NiSi$_{2}$, densely packed, square-faceted A step on the (111) facet, fluorite-type, no reconstruction, one-trilayer-high step from the (113) vicinal surface, 5.5 Å wide terraces with full Si-Ni-Si termination, edge termination ranked third in stability by PBEsol at the midpoint of the chemical potential range, minimum coordination number 4 (on Ni), Si-deficient by 1 atom per period with respect to the crystal and its terraces / GGA-PBEsol / relaxation-induced lowering of the step energy E$_{step}$ per repeat unit along the edge 183 meV / additional missing neighbours per period along the step compared with the terraces (within 2.80 Å) 2.67 / period along the step edge 3.81 Å / ledge height 3.11 Å
Al_N in free-standing monolayer h-BN / dielectric-dependent range-separated hybrid r²SCAN (remark: a further charge may be stable) / stable defect charge q (E$_{F}$ = midgap) 0.00 e / highest stable charge state 1 e / most negative thermodynamically stable charge -1 e
asymmetric grain boundary in Os$_{2}$Al$_{3}$-type Ru$_{2}$Al$_{3}$ with boundary planes (2 $\bar{1}$ $\bar{3}$) and ($\bar{3}$ 1 $\bar{1}$6) and a misorientation angle of 82° / GGA-PBEsol (remark: not checked against measurements) / grain boundary energy (γ$_{gb}$) 1.64 J/m²
process OsOCl$_{4}$(g) + e⁻ → OsCl$_{4}$(g) + O⁺(g) + 2e⁻ / B2GP-PLYP-D3(BJ)//ωB97X-D3(BJ) (remark: not checked against measurements; a ground state's spin is unsure) / 0 K thermochemical threshold energy 18.80 eV